Compound; Space group; Theory; Density ρ [g/cm³]; Energy relative to competing phases [meV/atom]
Ba7SrNi8F32; P1, #1; r2SCAN+U; 5.09; 7